{"formula": "monoclinic P21/c HfO2 with 6.25% cation-site Yb doping and 1.56% of O sites vacant for charge compensation", "case": "0 GPa, Hf30Yb2O63 quasirandom supercell, single configuration", "xc": "HSE", "remark": "not checked against measurements", "pseudocubic short-axis length [Å]": 5.144, "middle pseudocubic lattice parameter [Å]": 5.189, "longest pseudocubic axis [Å]": 5.312}
{"formula": "monoclinic (P21/c) ZrO2 with B on 6.25% of the cation sites and compensating vacancies on 1.56% of the O sites", "case": "stress-free, one quasi-random Zr30B2O63 cell", "xc": "DFT-LDA", "remark": "not checked against measurements", "pseudocubic short-axis length [Å]": 5.094, "middle pseudocubic lattice parameter [Å]": 5.135, "longest pseudocubic axis [Å]": 5.281}
{"formula": "titanium-doped ZrO2, monoclinic P21/c polymorph, 6.25% cation-site doping", "case": "+3% biaxial strain relative to the polar phase's (111) plane, lowest-energy orientation for this phase, one Zr30Ti2O64 SQS cell", "xc": "GGA-PBEsol", "remark": "not checked against measurements", "pseudocubic short-axis length [Å]": 4.964, "middle pseudocubic lattice parameter [Å]": 5.139, "longest pseudocubic axis [Å]": 5.333}
{"formula": "antipolar orthorhombic (Pbca) ZrO2 with Ge on 12.5% of the cation sites, with the dopants filling adjacent cation planes in turn, normal to the polar phase's c axis", "case": "variable-cell relaxation to zero stress, Zr28Ge4O64 supercell", "xc": "r²SCAN+rVV10", "remark": "not checked against measurements", "pseudocubic short-axis length [Å]": 5.016, "middle pseudocubic lattice parameter [Å]": 5.021, "longest pseudocubic axis [Å]": 5.238}
{"formula": "monoclinic (P21/c) HfO2 with Eu on 6.25% of the cation sites and compensating vacancies on 1.56% of the O sites", "case": "stress-free, one quasi-random Hf30Eu2O63 cell", "xc": "DFT-LDA", "remark": "not checked against measurements", "pseudocubic short-axis length [Å]": 5.093, "middle pseudocubic lattice parameter [Å]": 5.152, "longest pseudocubic axis [Å]": 5.250}
{"formula": "Hf0.5Zr0.5O2 + 6.25 at.% Y (cation basis), orthorhombic Pbca, antipolar, with 1.56% of O sites empty to balance the dopant charge", "case": "-1% biaxial strain relative to the polar phase's (001) plane, lowest-energy orientation for this phase, one Hf15Zr15Y2O63 SQS cell", "xc": "r²SCAN+rVV10", "remark": "not checked against measurements", "pseudocubic short-axis length [Å]": 5.004, "middle pseudocubic lattice parameter [Å]": 5.118, "longest pseudocubic axis [Å]": 5.210}
{"formula": "carbon-doped Hf0.5Zr0.5O2, monoclinic P21/c polymorph, 12.5% cation-site doping", "case": "0 GPa, Hf14Zr14C4O64 quasirandom supercell, single configuration", "xc": "r²SCAN", "remark": "not checked against measurements", "pseudocubic short-axis length [Å]": 5.141, "middle pseudocubic lattice parameter [Å]": 5.203, "longest pseudocubic axis [Å]": 5.343}
{"formula": "polar orthorhombic (Pca21) Hf0.5Zr0.5O2 with Al on 6.25% of the cation sites and compensating vacancies on 1.56% of the O sites", "case": "clamped to the polar phase's (001) plane at -2% biaxial strain, in its own lowest orientation, one quasi-random Hf15Zr15Al2O63 cell", "xc": "r²SCAN+rVV10", "remark": "not checked against measurements", "pseudocubic short-axis length [Å]": 4.919, "middle pseudocubic lattice parameter [Å]": 5.135, "longest pseudocubic axis [Å]": 5.258}
{"formula": "charge-compensated Ca-doped tetragonal Hf0.5Zr0.5O2 (P42/nmc) with Ca on 3.12% of cation sites and vacancies on 1.56% of O sites", "case": "-1% biaxial strain relative to the polar phase's (111) plane, lowest-energy orientation for this phase, one Zr16Hf15CaO63 SQS cell", "xc": "r²SCAN", "remark": "not checked against measurements; the tetragonal cell is distorted, and is tetragonal only on average", "pseudocubic short-axis length [Å]": 5.102, "middle pseudocubic lattice parameter [Å]": 5.111, "longest pseudocubic axis [Å]": 5.181}
{"formula": "charge-compensated Ba-doped tetragonal Hf0.5Zr0.5O2 (P42/nmc) with Ba on 3.12% of cation sites and vacancies on 1.56% of O sites", "case": "-3% biaxial strain relative to the polar phase's (001) plane, lowest-energy orientation for this phase, one Zr16Hf15BaO63 SQS cell", "xc": "r²SCAN+rVV10", "remark": "not checked against measurements; the tetragonal cell is distorted, and is tetragonal only on average", "pseudocubic short-axis length [Å]": 4.891, "middle pseudocubic lattice parameter [Å]": 5.114, "longest pseudocubic axis [Å]": 5.284}
{"formula": "Pca2₁ ZrO2 with 6.25% Si on the cation sites", "case": "-2% biaxial strain relative to the polar phase's (001) plane, lowest-energy orientation for this phase, one Zr30Si2O64 SQS cell", "xc": "GGA-PBEsol", "remark": "not checked against measurements", "pseudocubic short-axis length [Å]": 4.938, "middle pseudocubic lattice parameter [Å]": 5.107, "longest pseudocubic axis [Å]": 5.184}
{"formula": "non-polar orthorhombic (Pbcn) Hf0.5Zr0.5O2 with Ti on 6.25% of the cation sites", "case": "clamped to the polar phase's (111) plane at +3% biaxial strain, in its own lowest orientation, one quasi-random Hf15Zr15Ti2O64 cell", "xc": "GGA-PBEsol", "remark": "not checked against measurements", "pseudocubic short-axis length [Å]": 5.010, "middle pseudocubic lattice parameter [Å]": 5.174, "longest pseudocubic axis [Å]": 5.561}